{"compound": "clean monoclinic ZrO2(-111) surface", "system": "ligand transfer O* + COCl2 → O-COCl* + Cl*, which hands Cl to a top Zr atom (originally bonded to 6 O), A = 1.33 nm² per surface cell", "method": "transition-state theory on rev-vdW-DF2//r2SCAN+rVV10", "remark": "not checked against measurements; a lower path may exist", "log10 of the rate per empty site in s⁻¹ for gas-phase reactant at 1 Torr crossing the barrier at 350 °C": 4.4, "base-10 logarithm of the forward rate constant in s⁻¹ at 150 °C, with the adsorbed state as the initial state": 10.3, "base-10 logarithm of the forward rate constant in s⁻¹ at 250 °C, with the adsorbed state as the initial state": 10.7, "base-10 logarithm of the forward rate constant in s⁻¹ at 350 °C, with the adsorbed state as the initial state": 10.9}
{"compound": "NH2/NH-terminated β-Si3N4(0001) (6.0 NH2 nm⁻², 6.0 NH nm⁻²)", "system": "band of the umbrella of CH3 bonded to N (2 modes per cell) at the reacting site after the step N-H* + Mo(NtBu)2(NMe2)2 → N-Mo(NtBu)2(NMe2)* + HNMe2, A_cell = 1.5 nm²", "method": "r2SCAN+rVV10", "remark": "such values missed their lab check in r2SCAN+rVV10; the product may have lower forms", "intensity-weighted average harmonic wavenumber [1/cm]": 1440, "harmonic frequency of the deuterated isotopologue (D replacing H) [1/cm]": 1101}
{"compound": "rearranged form of bare monoclinic HfO2(001), then modified (O replaced by 2 F: 11.4 per nm²)", "system": "recoil ejection of HfF from the surface, kick along the outward normal to the group HfF as a whole with ligands that it shared with its neighbours, which has 3 Hf-O, 3 Hf-F and 1 F-Hf bonds to the surface and whose Hf lies 1.41 Å below the highest atom, 1.06 nm² cell at 0 K, one trajectory after a recoil of 22.13 eV, the departing fragment being the kicked atoms with any ligands that hung on them, less any that have broken away", "method": "r2SCAN molecular dynamics", "remark": "may be off, as the trajectory didn't conserve energy well", "restoring force on the departing fragment at 12.87 fs [eV/Å]": 8.01, "restoring force on the departing fragment at 23.47 fs [eV/Å]": 7.50, "restoring force on the departing fragment at 37.64 fs [eV/Å]": 6.48, "restoring force on the departing fragment at 53.61 fs [eV/Å]": 6.75, "restoring force on the departing fragment at 71.78 fs [eV/Å]": 3.57, "restoring force on the departing fragment at 92.08 fs [eV/Å]": 1.92}
{"compound": "gas-phase dissociative ionization e⁻ + TaO(OH)(OtBu)2 → TaO(OtBu)2⁺ + OH + 2 e⁻", "method": "r2SCAN-D4//ωB97X-D3(BJ)", "remark": "not checked against measurements", "Eth (thermochemical, 0 K) [eV]": 12.25}